At the PBEsol level, GaAs: the GaAs(110) surface with 1 O, 1 S and 2 H added, structure cdd21f shows an E − E_initial of -1.75 eV.